Within r2SCAN-L, HfSnS2Te2 (P-3m1) (remark: doubtful: it includes the strain energy of another functional's geometry) is found to have an E_f of -0.70 eV/atom.
Within TPSS, Al4GeSb2Se (I-42m) (remark: doubtful: it includes the strain energy of another functional's geometry) is found to have an E_f of -0.21 eV/atom.
Within GGA-PBEsol, Y2Ga2Ti2N (I4/mmm) is found to have an E_f of 0.02 eV/atom.
Within r2SCAN meta-GGA, Rb4ZrTiAs4 (I222) is found to have an E_f of -0.85 eV/atom.